Calculated properties

According to r2SCAN, NaGaTe2 (I4/mcm, tetragonal) has a computed smallest valence-to-conduction band separation at the same k-point of 0.69 eV.
According to r2SCAN+rVV10, a (103)-oriented surface of Hf2Si (dihafnium silicide) (I4/mcm, tetragonal) has a surface energy γ of 2.75 J/m2.
At the r2SCAN level, YCu4Zn2 (I4/mmm, tetragonal) shows a bulk modulus B_0 of 114 GPa.
According to r2SCAN+rVV10, Ba4Mg (I4/mmm, tetragonal) has a volumetric mass density of 3.46 g/cm³, an E_hull (compound itself excluded from the hull) of 4 meV/atom, a cohesive energy of 2.17 eV atom⁻¹ and a density of states at the Fermi level of 0.79 per eV per atom.
According to Boltzmann equation in the hybrid HSE06, Ca2Ti3O8 (C2/m, monoclinic) has a wave-like tunneling fraction of κ_L at 300 K from the Boltzmann transport equation with HSE06 of 24.34 %, a κ_ph anisotropy ratio (max/min, 300 K, HSE06-BTE) of 1.25, a HSE06-BTE phonon thermal conductivity at 300 K, minimised over all directions of 2.91 W m⁻¹ K⁻¹, a mean relative phonon linewidth at 300 K (BTE, HSE06) of 6.85 % and a HSE06 lattice thermal conductivity κ_lat at 300 K, averaged over x, y and z of 3.26 W m⁻¹ K⁻¹.
According to r2SCAN+rVV10, BaTiSi3O9 (P-6c2) has a ΔE_f of -3.24 eV atom⁻¹.
At the r2SCAN level, Mg6SiO8 (Fm-3m) shows a volumetric mass density of 3.50 g/cm³, an E_hull (compound itself excluded from the hull) of 45 meV/atom and a cohesive energy of 5.49 eV atom⁻¹.
According to harmonic phonons in HSE06 (as a correction to r2SCAN's), Ba6ZrO8 (Fm-3m, cubic) has an average phonon frequency (HSE06) of 211 cm⁻¹, a ZPE (HSE06) of 39.2 meV/atom, a lowest HSE06 phonon frequency among modes that double the primitive cell (negative if imaginary) of 32.3 cm⁻¹ and an upper limit of the phonon spectrum calculated with HSE06 of 554 cm⁻¹.
According to r2SCAN, Mg2CoGa3 (Cmcm) (remark: the magnetic order is undecided) has a net spin moment of 0.00 μB per atom.
At the TASK level, Zn3Al2Te6 (R3) shows a computed min. direct gap minus E_g (TASK mGGA) of 0.00 eV.
At the r2SCAN level, monoclinic strontium zinc tungstate shows a ΔE_f of -2.71 eV atom⁻¹.
According to r2SCAN+U, NiAsO3 (P-31m, trigonal) has a volume of 12.6 Å^3/atom.